Simulation summary

Crystal  Case  Theory  Remark  Result
perovskite-type SrTiO3 in which calcium replaces 4 of the strontium atoms in 8 formula units  one quasi-random cell, (001) film at -2% biaxial strain, space group P42mc, pseudocubic axes a ≤ b  LDA  not checked against measurements; the perovskite cell's tilts and polarity may come from its cation order; for one orientation of the dopants; the cell is polar, so this may be a frozen ferroelectric's response; omits the quantum motion that keeps real SrTiO3 non-polar; includes local shifts around the defects  ionic polarization from formal charges 36.2 μC/cm²
free-standing HfO2 slab (parent phase: polar orthorhombic Pca21, orientation: (110), cation layers: 8)  bulk P along [001], H2O surface density of 1 per 36 Å² on each of the two faces  r2SCAN+rVV10  not checked against measurements; sensitive to the arrangement of H  magnitude of the difference between its faces' vacuum levels 0.00 eV; change in ionisation energy from the bare film (from the bulk band edge, mean of both faces) 0.27 eV